GeHf2SiTi (space group Cm) by r²SCAN => mean distance from Si to its 9 nearest neighbours 2.730 Å, mean distance from Ge to its 9 nearest neighbours 2.746 Å
Al6AsP5 (space group C222), Al-site Zn (ZnAl) (next to 1 As and 3 P), sublattice concentration 1/24 by r²SCAN => substitution energy 1.7 eV
B2Ti2W (100) (space group P4/mbm), film 9.0 angstroms in thickness by r²SCAN => work function 3.9 eV
AuBr2ClK2Rb2 (space group P2/m) by rVV10 (remark: doubtful: it includes the strain energy of another functional's geometry) => formation energy -1.6 eV/atom
AsCrTe (100) (space group Pca2_1), film 9.4 angstroms in thickness by LDA (remark: doubtful: it includes the strain energy of another functional's geometry) => surface energy 0.9 J/m2
Cr3Mo5N8 (space group Pmm2), neutral vacancy on the Mo sublattice (VMo) (site 3 of 4), 32-atom cell, μi = μi(pure element) by TM (remark: doubtful: it includes the strain energy of another functional's geometry) => formation energy 1.6 eV
VW2 (space group I4/mmm), Sn substituting for V, 1 in 9 by LDA (remark: doubtful: it includes the strain energy of another functional's geometry) => substitution energy 2.4 eV
Ru3Al2B2 (space group Cmmm) by vdW-DF3-opt2 => density of states within about 0.2 eV of the Fermi level 0.401 states/eV per atom
Au8In (space group C2/m), neutral vacancy on the Au sublattice (VAu) (site 2 of 3), supercell of 27 atoms by GAM => density of states within about 0.4 eV of the Fermi level 0.280 states/eV per atom
gamma′-Cu₃Al, bismuth substituting for aluminum, substituted fraction x = 1/8 by MS-B86bl => density of states within about 0.4 eV of the Fermi level 0.300 states/eV per atom
Si3Ta5 (space group Fmmm), Si-site Bi (BiSi) (9-fold site), sublattice concentration 1/12 by r²SCAN => lattice constant a 9.294 Å, lattice constant b 9.346 Å, lattice constant c 11.95 Å, mean distance from the doped site to its 9 nearest neighbours 2.752 Å, change in volume per atom 2.714 %
Cu2PdTi2Zn2 (space group R-3m), neutral antisite Zn on the Pd sublattice (ZnPd), 28-atom cell, μi = μi(pure element) by HSE06 (remark: doubtful: it includes the strain energy of another functional's geometry) => formation energy 0.9 eV